2×1-reconstructed Si(001) with rebonded SB steps, otherwise H-terminated, reaction In(CH3)3(g) → In(CH3)2* + CH3* (dissociative adsorption) at two neighbouring rebonded atoms at a step's foot (bare Si and bare Si), 4.73 nm² supercell
functional: RPBE//r²SCAN+rVV10
remark: r2SCAN+rVV10 missed its lab check on barriers; a barrierless path may exist; a lower path may exist
Ea (relative to the adsorbed state): 0.32 eV
apparent barrier referenced to separated reactants: 0.43 eV
ΔE‡_rev: 2.89 eV
effective energy barrier (largest climb from any state to any later state on the path): 0.43 eV

Ge(111), with one H on each top Ge atom, etch step (*Ge)GeF3 → *GeF + GeF2(g) (GeF2 leaving; once the site has reacted with 2 HF), 1.25 nm² cell
functional: r²SCAN+rVV10
remark: this method missed its lab check on barriers
Ea: 1.12 eV
overall barrier height (greatest energy of any state above any preceding one, desorption steps included): 1.12 eV

amorphous SiO2 with 2.1 OSiMe3 and 2.1 OH per nm², etch step (*O)3Si(OSi(CH3)3) + HF(g) + HF(g) → (*O)3SiF + HF(g) + Si(CH3)3(OH)(g) (HF replacing OSi(CH3)3, with a second HF as the proton's relay), at the Si that starts bonded to O at 1.59, O at 1.61, O at 1.65 and O at 1.65 Å, whose 1.59 Å bond breaks, 1.45 nm² cell
functional: HSE06-D3(BJ)//r²SCAN+rVV10 with a CCSD(T) cluster correction
remark: r2SCAN+rVV10 missed its lab check on barriers; one patch of a glass that a learned potential made; one site of one small amorphous model
forward barrier from the adsorbed state: 1.21 eV
ΔE‡ measured from the separated reactants: 0.36 eV
overall barrier height (greatest energy of any state above any preceding one, desorption steps included): 1.21 eV

bare m-ZrO₂(001) surface, etch step CHF3(g) → CF2 (near the surface, with no covalent bond to it) + F (on 2 Zr) + H (on 1 O) (CHF3 breaking its C-F bond), 1.07 nm² supercell
functional: r²SCAN+rVV10
remark: not checked against measurements; other bonds change too; the surface is metastable, as it has a lower form
activation energy Ea, referenced to the adsorbed state: 0.74 eV
energy of the TS referenced to the separated reactants: 0.09 eV
activation barrier in the reverse direction: 0.46 eV
overall activation barrier (maximum energy increase from any state to a subsequent one): 0.74 eV

otherwise H-covered 3C-SiC(001)-2×1, reaction SiCl2(g) + CH3* → CH2(SiHCl2)* (insertion in a surface bond) at a surface Si atom, a neighbouring Si bears H, 1.52 nm² cell
functional: ωB97M-V//r²SCAN+rVV10
remark: not checked against measurements
Ea (relative to the adsorbed state): 2.23 eV
apparent barrier referenced to separated reactants: 1.80 eV
ΔE‡_rev: 3.59 eV
effective energy barrier (largest climb from any state to any later state on the path): 2.23 eV

(0001) surface of β-Si₃N₄ terminated by F (6.0 nm⁻²) and NH (6.0 nm⁻²), etch step (*N)SiF3 + H2O(g) → *NH + SiF3(OH)(g) (H2O breaking the last Si-N back bond; once the site has reacted with 2 HF), cell area 1.50 nm²
functional: r²SCAN+rVV10
remark: this method missed its lab check on barriers
forward barrier from the adsorbed state: 1.41 eV
ΔE‡ measured from the separated reactants: 0.92 eV
reverse barrier height measured from the adsorbed product state: 1.66 eV

otherwise clean GaAs(110) under +1.5% in-plane strain, reaction H* + H* → H2(g) (recombinative desorption) at two bonded surface atoms (Ga-H and As-H), 1.39 nm² supercell
functional: rev-vdW-DF2//r²SCAN+rVV10
remark: r2SCAN+rVV10 missed its lab check on barriers; a higher saddle may lie on the way
Ea: 1.30 eV
activation energy of the reverse reaction starting from the adsorbed products: 1.33 eV

hydroxylated α-Al₂O₃(0001), with 15.3 bridging OH per nm², reaction O-H* + Zr(MeCp)2Me(OMe) → O-Zr(MeCp)2(OMe)* + CH4 (first ligand exchange), cell area 1.37 nm²
functional: rev-vdW-DF2//r²SCAN+rVV10
remark: r2SCAN+rVV10 missed its lab check on barriers; a higher saddle may lie on the way; a lower path may exist; crowded by its periodic images
forward barrier from the adsorbed state: 1.63 eV
E(TS) − E(separated reactants): 0.74 eV
Ea,rev (from adsorbed products): 2.65 eV
overall kinetic barrier (largest E_later − E_earlier over all pairs of states, counting desorption): 1.63 eV

otherwise hydrogen-covered germanium (001)-(2×1) surface, reaction I* + H* → HI(g) (recombinative desorption) at the two atoms of one dimer (Ge-I and Sn-H), 2.56 nm² supercell
functional: HSE06-D3(BJ)//r²SCAN+rVV10 with a ωB97M-V cluster correction
remark: r2SCAN+rVV10 missed its lab check on barriers
Ea: 1.69 eV
activation energy of the reverse reaction starting from the adsorbed products: 0.06 eV
overall kinetic barrier for reaction and desorption (largest cumulative climb between any state and a later one): 2.18 eV

clean GaAs(110) surface, reaction PH3(g) → PH2* + H* (dissociative adsorption; PH2 goes to the Ga atom and H to the N atom) at two bonded surface atoms (bare Ga and bare N), 1.35 nm² supercell
functional: rev-vdW-DF2//r²SCAN+rVV10
remark: r2SCAN+rVV10 missed its lab check on barriers
Ea (relative to the adsorbed state): 0.92 eV
apparent barrier referenced to separated reactants: 0.26 eV
ΔE‡_rev: 1.72 eV

hydroxylated m-HfO₂(1̄11) with 2.3 terminal and 2.3 bridging OH groups per nm², reaction O-H* + WCl5 → O-WCl4* + HCl (first ligand exchange), 1.31 nm² supercell
functional: rev-vdW-DF2//r²SCAN+rVV10
remark: r2SCAN+rVV10 missed its lab check on barriers; a higher saddle may lie on the way; other bonds change too
Ea (relative to the adsorbed state): 1.46 eV

glassy Y₂O₃, reaction Y-O + H2 → Y-H + H-O of one molecule with one Y-O bond, one scissile bond of 2.32 Å selected for a low-lying transition state, with 6 O around the target Y and 3 Y around the leaving O, whose other bonds are at 96° and 131° to it
functional: r²SCAN on r²SCAN+rVV10 geometries
remark: barely checked against measurements; a learned potential made the glass; other bonds change too; probably about 0.2 eV too low, to judge by coupled cluster on molecules; the search is unsure in glasses with a metal; includes the molecule's move from another atom, where it may react more easily
reaction barrier measured from the molecule's most stable state beside the bond: 0.09 eV

GaN(0001) surface with OH on three out of every four top Ga atoms and H₂O on the fourth, reaction O-H* + ZnEt2 → O-ZnEt* + C2H6 (first ligand exchange), 1.05 nm² supercell
functional: RPBE//r²SCAN+rVV10
remark: r2SCAN+rVV10 missed its lab check on barriers; a higher saddle may lie on the way; other bonds change too; the polar slab has an unscreened field; the saddle covers only a later part of the step
activation energy from the start of the reaction path: 0.01 eV
apparent barrier referenced to separated reactants: -1.27 eV
overall kinetic barrier for reaction and desorption (largest cumulative climb between any state and a later one): 0.74 eV

hydroxyl-covered β-Ga₂O₃(010) surface bearing 5.8 terminal and 5.8 bridging OH groups nm⁻², reaction O-H* + Sn(OMe)4 → O-Sn(OMe)3* + MeOH (first ligand exchange), 1.37 nm² supercell
functional: RPBE//r²SCAN+rVV10
remark: r2SCAN+rVV10 missed its lab check on barriers; a higher saddle may lie on the way; other bonds change too
Ea (relative to the adsorbed state): 0.39 eV

fluorinated bixbyite In₂O₃(111) with 3.4 F/nm², ligand transfer F* + Al(CH3)3 → CH3* + AlF(CH3)2, which hands CH3 to a top In atom (originally bonded to 3 O and 3 F; already with 1 CH3 in place of as many F), 1.78 nm² supercell
functional: HSE06-D3(BJ)//r²SCAN+rVV10
remark: r2SCAN+rVV10 missed its lab check on barriers; a higher saddle may lie on the way; other bonds change too; the barrier may be largely the molecule's release from another site; the reagent may bind far more strongly at the surface's O
activation energy Ea, referenced to the adsorbed state: 1.31 eV
overall barrier height with desorption, max(Ej − Ei) for state j after state i: 2.59 eV

hydroxylated anatase TiO₂(001) with 4.7 terminal OH/nm², reaction O-H* + O-TiF3* → (O)2TiF2* + HF (later ligand exchange; following O-H* + TiF4 → O-TiF3* + HF; the grafted Ti is bonded to one O and one OH of the surface), 1.28 nm² supercell
functional: r²SCAN+rVV10
remark: this method missed its lab check on barriers
Ea: 0.69 eV
activation energy of the reverse reaction starting from the adsorbed products: 0.18 eV
overall kinetic barrier for reaction and desorption (largest cumulative climb between any state and a later one): 0.93 eV